Within r2SCAN+rVV10, a surface Ir atom (bonded to 9 Ir, and to S of the adsorbate; 0.1 Å above the adsorbate-free surface's top heavy atom) beside intact adsorbed BuSH on pristine Ir(111) (coverage 0.98 per nm²) is found to have an Ir-Ir bond length (min) of 2.73 Å, a largest bonded Ir–Ir distance of 2.77 Å and a d(Ir–S_ads) of 2.31 Å.